## oxygen-vacancy–fluorine complex near the interface of an amorphous HfO2 film on amorphous SiO2, within non-crystalline HfO2, 2.0 Å from interface no. 1
hybrid DFT (HSE06) results
remark: one site in one model; the defect moves or rebonds away from this site; a lower structure may be missing; not checked against measurements
energy to release F to an interstitial site 4.7 Å into amorphous HfO2, Fermi level at the VBM of amorphous HfO2: 1.82 eV
F binding energy relative to interstitial F 4.7 Å into a-HfO2, positive if bound, E_F at midgap of a-HfO2: 1.82 eV